Calculated properties

When the (001) face of ZrFe4Si2 (#136) (thickness t = 3.7 Å) is calculated with PBEsol+DMFT, the largest lasting moment of a d shell in the paramagnet is 2.117 μB and the largest instantaneous moment of a d shell is 2.534 μB. We ran PBEsol+DMFT on a neutral Se vacancy in Cr5Te6Se2 (#12) (26 atoms per supercell) and found that its largest lasting moment of a d shell in the paramagnet is 3.727 μB and its largest instantaneous moment of a d shell is 3.894 μB. When a (001)-cut slab of Sc2NiAl4Si2 (film thickness ~9 Å, plane indexed on the ordered lattice) is calculated with PBEsol+DMFT, the largest lasting moment of a d shell in the paramagnet is 0.010 μB, the largest instantaneous moment of a d shell is 0.937 μB and the mass enhancement of the quasiparticles is 1.009. When a neutral Pd vacancy in PdAuO2 (#194) (32 atoms per supercell) is calculated with PBEsol+DMFT, the largest lasting moment of a d shell in the paramagnet is 0.948 μB and the largest instantaneous moment of a d shell is 1.383 μB. When substitutional Au on the Fe site in iron monoboride (FeB) (#63) (1 out of 12) is calculated with PBEsol+DMFT, the largest lasting moment of a d shell in the paramagnet is 1.321 μB and the largest instantaneous moment of a d shell is 2.051 μB. When Zr2Fe3Ge (#194) is calculated with PBEsol+DMFT, the largest lasting moment of a d shell in the paramagnet is 1.160 μB and the largest instantaneous moment of a d shell is 2.081 μB. We ran PBEsol+DMFT on Mn2FeSn (Cmcm) and found that its largest lasting moment of a d shell in the paramagnet is 2.251 μB and its largest instantaneous moment of a d shell is 2.807 μB. We ran PBEsol+DMFT on substitutional Cu on the Mn site in MgMnSn4 (#69) (1 out of 4) and found that its largest lasting moment of a d shell in the paramagnet is 0.998 μB and its largest instantaneous moment of a d shell is 2.302 μB. When substitutional Ni on the Mn site in Hf3Mn2Ir (#123) (1 out of 8) is calculated with PBEsol+DMFT, the largest lasting moment of a d shell in the paramagnet is 0.359 μB and the largest instantaneous moment of a d shell is 1.833 μB. When the (110) face of MgNbCo2 (#225) (thickness t = 8.4 Å) is calculated with PBEsol+DMFT, the largest lasting moment of a d shell in the paramagnet is 0.343 μB, the largest instantaneous moment of a d shell is 1.807 μB and the mass enhancement of the quasiparticles is 1.488. We ran PBEsol+DMFT on substitutional Pt on the Ni site in Ni2PTe2 (#194) (1 out of 12) and found that its largest lasting moment of a d shell in the paramagnet is 0.073 μB and its largest instantaneous moment of a d shell is 1.015 μB. When the (11-20) face of V4InC2Sb (#187) (thickness t = 4.6 Å) is calculated with PBEsol+DMFT, the largest lasting moment of a d shell in the paramagnet is 0.306 μB, the largest instantaneous moment of a d shell is 1.857 μB and the mass enhancement of the quasiparticles is 1.238. When CaCoTeO5 (#15) is calculated with PBEsol+DMFT, the largest lasting moment of a d shell in the paramagnet is 2.847 μB and the largest instantaneous moment of a d shell is 2.877 μB. We ran PBEsol+DMFT on a neutral Ba vacancy (next to 5 F and 4 O) in Ba2CrO3F (P4/nmm) (28-atom cell) and found that its largest lasting moment of a d shell in the paramagnet is 2.908 μB and its largest instantaneous moment of a d shell is 3.059 μB. We ran PBEsol+DMFT on Zr2VTe6 (#12) and found that its largest lasting moment of a d shell in the paramagnet is 1.860 μB, its largest instantaneous moment of a d shell is 2.432 μB and its mass enhancement of the quasiparticles is 2.809. When substitutional Pb on the As site (4-fold site) in La2MnIr4As3 (#21) (1 out of 9) is calculated with PBEsol+DMFT (remark: not the ground state), the largest lasting moment of a d shell in the paramagnet is 3.662 μB and the largest instantaneous moment of a d shell is 3.800 μB.